crystal  system  theory  remark  IR band intensity per simulation cell (electric field along the surface normal) [km/mol]
(101) surface of α-cristobalite SiO2 with 4.9 Q³ silanols/nm²  band of the symmetric C-H stretch of CH3 bonded to Si (3 modes per cell) at the reacting site before the step O-SiMe3* + ZnEt2 → O-ZnEt* + SiMe3Et (earlier: SiMe3(NMe2) binds at O-H and loses NMe2 as HNMe2), 1.6 nm² cell  DFT-PBEsol  not checked against measurements  1.6
otherwise hydrogen-terminated Si(110) surface  band of the Si-H stretch of SiH bonded to three Si (mixed with the Ge-H stretch of GeH3 bonded to Si; 3 modes per cell) at the reacting site after the step Ge2H6(g) → GeH3* + GeH3* (at two bonded surface atoms (bare Si and bare Ge)), 1.3 nm² cell  r2SCAN+rVV10  not checked against measurements; the product may have lower forms  12